Crystal; System; Theory; Remark; Result
α-cristobalite SiO2(101) with 4.9 F per nm²; etch step (*O)3SiF + CF3(g) → (*O)2SiF(CF3) + *O• (CF3• breaking the Si-O back bond, from the Si side), 1.63 nm² cell; transition-state theory on rev-vdW-DF2//r²SCAN+rVV10; "r2SCAN+rVV10 missed its lab check on barriers; a lower path may exist; semilocal DFT tends to lower or remove radicals' barriers"; "log10 of the reaction rate per free site in s⁻¹ from the gas phase at 1 Torr and 25 °C -34.9; log10 of the reaction rate per free site in s⁻¹ from the gas phase at 1 Torr and 250 °C -19.1; log10 of the reaction rate per free site in s⁻¹ from the gas phase at 1 Torr and 600 °C -10.5; log10 of the elementary-step rate constant in s⁻¹ from the adsorbed state at T = 25 °C -26.6; log10 of the elementary-step rate constant in s⁻¹ from the adsorbed state at T = 250 °C -10.2"
H-terminated Ge(111) (one H per surface Ge atom); etch step (*Ge)SiH2Cl + HF(g) → *GeH + SiH2ClF(g) (HF breaking the last Si-Ge back bond), 1.25 nm² cell; transition-state theory on rev-vdW-DF2//r²SCAN+rVV10; r2SCAN+rVV10 missed its lab check on barriers; "log10 of the reaction rate per free site in s⁻¹ from the gas phase at 1 Torr and 25 °C -16.7; log10 of the reaction rate per free site in s⁻¹ from the gas phase at 1 Torr and 250 °C -8.4; log10 of the reaction rate per free site in s⁻¹ from the gas phase at 1 Torr and 600 °C -3.9; log10 of the elementary-step rate constant in s⁻¹ from the adsorbed state at T = 25 °C -10.9; log10 of the elementary-step rate constant in s⁻¹ from the adsorbed state at T = 250 °C -1.3"
clean monoclinic WO3(001); reaction H2O → OH* + H* (dissociative adsorption), 1.08 nm² cell; transition-state theory on ωB97M-V//r²SCAN+rVV10; r2SCAN+rVV10 missed its lab check on barriers; "log10 of the reaction rate per free site in s⁻¹ from the gas at 1 Torr and 300 °C 1.3; log10 of the reaction rate per free site in s⁻¹ from the gas at 1 Torr and 400 °C 1.4; log10 k_ads→TS (k in s⁻¹) at 100 °C -2.2; log10 k_ads→TS (k in s⁻¹) at 200 °C 0.9; log10 k_ads→TS (k in s⁻¹) at 300 °C 2.9; log10 k_ads→TS (k in s⁻¹) at 400 °C 4.3"
(100)-oriented Si0.5Ge0.5 with a 2×1 surface whose dimer atoms each carry one F; etch step (*Ge)(*Si)(*SiF)GeF + HF(g) → (*Ge)(*SiF)GeF2 + *SiH (HF breaking the Ge-Si back bond), at the Ge that starts bonded to F at 1.75, Si at 2.40, Si at 2.47 and Ge at 2.44 Å, whose 2.40 Å bond breaks, 1.22 nm² cell; transition-state theory on RPBE//r²SCAN+rVV10; "r2SCAN+rVV10 missed its lab check on barriers; one random arrangement of the alloy"; "log10 of the reaction rate per free site in s⁻¹ from the gas phase at 1 Torr and 25 °C -23.6; log10 of the reaction rate per free site in s⁻¹ from the gas phase at 1 Torr and 250 °C -12.3; log10 of the reaction rate per free site in s⁻¹ from the gas phase at 1 Torr and 600 °C -6.1"
hydroxylated HfO2(-111) of the monoclinic phase, with 2.3 terminal and 2.3 bridging OH groups per nm²; "reaction O-H* + Ge2H6 → O-GeH3* + GeH4 (first ligand exchange; GeH3 = germyl), 1.31 nm² cell"; transition-state theory on RPBE//r²SCAN+rVV10; r2SCAN+rVV10 missed its lab check on barriers; "log10 of the reaction rate per free site (s⁻¹) from the gas phase at 1 Torr and 100 °C -21.2; log10 of the reaction rate per free site (s⁻¹) from the gas phase at 1 Torr and 200 °C -16.7; log10 of the reaction rate per free site (s⁻¹) from the gas phase at 1 Torr and 300 °C -13.7; log10 of the reaction rate per free site (s⁻¹) from the gas phase at 1 Torr and 400 °C -11.5"
TiN(111) capped by a complete NH layer occupying the next N layer's sites; reaction N-H* + AlMe3 → N-AlMe2* + CH4 (first ligand exchange), 0.93 nm² cell; transition-state theory on r²SCAN+rVV10; this method missed its lab check on barriers; "log10 of the reaction rate per free site in s⁻¹ from the gas at 1 Torr and 100 °C 2.8; log10 of the reaction rate per free site in s⁻¹ from the gas at 1 Torr and 200 °C 1.9; log10 of the reaction rate per free site in s⁻¹ from the gas at 1 Torr and 300 °C 1.3; log10 of the reaction rate per free site in s⁻¹ from the gas at 1 Torr and 400 °C 0.8; log10 k_ads→TS (k in s⁻¹) at 100 °C 4.4; log10 k_ads→TS (k in s⁻¹) at 200 °C 6.1"
clean (111) surface of bixbyite In2O3; ligand transfer O* + PCl3 → O-PCl2* + Cl*, which hands Cl to a top In atom (originally bonded to 5 O), 1.78 nm² cell; transition-state theory on HSE06-D3(BJ)//r²SCAN+rVV10; "not checked against measurements; a barrierless path may exist; the barrier may be largely the molecule's release from another site; the ligand ends on another atom"; "log10 of the reaction rate per free site (s⁻¹) from the gas at 1 Torr and 150 °C 1.7; log10 of the reaction rate per free site (s⁻¹) from the gas at 1 Torr and 250 °C 1.6; log10 of the reaction rate per free site (s⁻¹) from the gas at 1 Torr and 350 °C 1.7; log10 k_ads→TS (s⁻¹) at 150 °C, adsorbed state as reactant 2.8; log10 k_ads→TS (s⁻¹) at 250 °C, adsorbed state as reactant 4.7; log10 k_ads→TS (s⁻¹) at 350 °C, adsorbed state as reactant 6.0"
β-phase ZrF4(-111); ligand transfer F* + SiBr4 → Br* + SiFBr3, which hands Br to a top Zr atom (originally bonded to 6 F), 1.80 nm² cell; transition-state theory on ωB97M-V//r²SCAN+rVV10; r2SCAN+rVV10 missed its lab check on barriers; "log10 of the reaction rate per free site (s⁻¹) from the gas at 1 Torr and 150 °C -6.2; log10 of the reaction rate per free site (s⁻¹) from the gas at 1 Torr and 250 °C -5.1; log10 of the reaction rate per free site (s⁻¹) from the gas at 1 Torr and 350 °C -4.3; log10 k_ads→TS (s⁻¹) at 150 °C, adsorbed state as reactant -0.1; log10 k_ads→TS (s⁻¹) at 250 °C, adsorbed state as reactant 2.1; log10 k_ads→TS (s⁻¹) at 350 °C, adsorbed state as reactant 3.6"
(110)-oriented GaP with a clean surface; etch step PF3(g) → F (on 1 Ga) + PF2 (on 1 P) (PF3 breaking its P-F bond), 1.25 nm² cell; transition-state theory on ωB97M-V//r²SCAN+rVV10; not checked against measurements; "log10 of the reaction rate per free site (s⁻¹) from the gas at 1 Torr and 25 °C -4.2; log10 of the reaction rate per free site (s⁻¹) from the gas at 1 Torr and 250 °C -2.0; log10 of the reaction rate per free site (s⁻¹) from the gas at 1 Torr and 600 °C -0.6; log10 k_ads→TS (s⁻¹) at 25 °C, adsorbed state as reactant 0.6; log10 k_ads→TS (s⁻¹) at 250 °C, adsorbed state as reactant 5.4; log10 k_ads→TS (s⁻¹) at 600 °C, adsorbed state as reactant 8.1"